DFT results

Within r2SCAN, La5ScAs2S (Cm) is found to have an average distance between Sc and its 2 nearest neighbours of 2.929 Å and an average distance between La and its 2 nearest neighbours of 2.973 Å.

Hf3Zr2ScCoBi2 (Ama2) was studied in r2SCAN, where its average distance between Sc and its 2 nearest neighbours equals 2.584 Å.